Ni2Pd2Pt (space group Immm) by r2SCAN with spin–orbit coupling -> magnetocrystalline anisotropy constant 1.89 MJ/m³, magneto-crystalline anisotropy energy E_MCA 0.40 meV per magnetic atom, μ₀H_a 9.4 T, magnetic hardness parameter κ 3.05, theoretical (BH)_max 51 kJ/m³